Computed values

- CuZn2Al3O8 (R-3m), neutral O vacancy, O-rich: r²SCAN E_f 3.42 eV
- Hf4MnN5 (No. 87), neutral point defect V_N, nitrogen-rich environment: r²SCAN E_f 3.36 eV
- FeGd2N3 (No. 71), neutral point defect V_N, nitrogen-rich environment: r²SCAN E_f 1.51 eV
- Mo36N19 (No. 8), neutral point defect V_N, nitrogen-rich environment: r²SCAN E_f 0.40 eV
- Ni4Hf3Sb4 (No. 121), neutral point defect V_Ni, nickel-rich environment: r²SCAN E_f 1.42 eV
- Ru4BiPb3O14 (No. 5), neutral point defect V_O, oxygen-rich environment: r²SCAN E_f -0.98 eV
- AgCsBr2 (No. 63), neutral point defect V_Br, bromine-rich environment: r²SCAN+rVV10 E_f 2.42 eV
- ZnZr6N (No. 2), neutral point defect V_N, nitrogen-rich environment: r²SCAN E_f 3.97 eV
- In2Sr3Ba6As6Te3 (No. 39), neutral point defect V_Te, tellurium-rich environment: r²SCAN+rVV10 E_f 4.15 eV
- Th13Ni2O24 (No. 123), neutral point defect V_O, oxygen-rich environment: r²SCAN E_f 6.77 eV
- Y4Bi2S9 (C2/m), neutral S vacancy, S-rich: HSE06+D3 E_f 3.24 eV
- ZrRb2Sb2Te6 (No. 12), neutral point defect V_Sb, antimony-rich environment: r²SCAN+rVV10 E_f 2.08 eV
- ordered ZnTe0.8Se0.2 (No. 156), neutral point defect V_Te, tellurium-rich environment: r²SCAN+rVV10 E_f 3.31 eV
- cubic VSrO3, neutral point defect Vac_O, oxygen-rich environment: r²SCAN E_f 4.46 eV
- Nb8Al7MgSr15KO48 (No. 160), neutral point defect V_O, oxygen-rich environment: r²SCAN E_f 0.35 eV
- Al2RhMn (No. 139), neutral point defect V_Mn, manganese-rich environment: r²SCAN E_f 0.12 eV
- double perovskite WCa3O6, neutral point defect V_O, oxygen-rich environment: r²SCAN E_f 6.40 eV
- RuZr6Sb2 (No. 189), neutral point defect V_Zr, zirconium-rich environment: r²SCAN E_f 2.56 eV
- CaSnTe2 (R-3m), neutral Sn vacancy, Sn-rich: r²SCAN+rVV10 E_f 0.65 eV
- A15 Nb3Ge (No. 223), neutral point defect V_Nb, niobium-rich environment: r²SCAN E_f 1.77 eV
- Lu2Zr3S9 (R-3m), neutral S vacancy, S-rich: r²SCAN+rVV10 E_f 4.19 eV
- Hf2MgCaN4 (No. 166), neutral point defect V_N, nitrogen-rich environment: r²SCAN E_f 3.66 eV
- TiFeSr2O6 (No. 123), neutral point defect V_O, oxygen-rich environment: r²SCAN+U E_f 0.64 eV
- LuGeSe3 (No. 14), neutral point defect V_Se, selenium-rich environment: HSE06+D3 E_f 1.55 eV
- MgCoPt2 (P4/mmm), neutral Mg vacancy, Mg-rich: r²SCAN E_f 2.85 eV
- Ga2ZnGe2Te2S (No. 164), neutral point defect V_Zn, zinc-rich environment: r²SCAN+rVV10 E_f 2.49 eV
- Sn7PbSr8K8HCl38F (No. 1), neutral point defect V_Sn, tin-rich environment: r²SCAN+rVV10 E_f 0.02 eV
- Sr3NaSiS3 (No. 50), neutral point defect V_S, sulfur-rich environment: r²SCAN E_f 5.04 eV
- Cd2TeS (R3m), neutral Cd vacancy, Cd-rich: r²SCAN+rVV10 E_f 2.27 eV
- Al13MgNaTe20 (No. 1), neutral point defect V_Al, aluminum-rich environment: r²SCAN+rVV10 E_f 0.92 eV
- Ag2CuNa2CsSb2 (No. 12), neutral point defect V_Ag, silver-rich environment: r²SCAN+rVV10 E_f 0.98 eV
- Mg29Zn8Sc2O40 (Pmm2), neutral O vacancy, O-rich: r²SCAN E_f 5.96 eV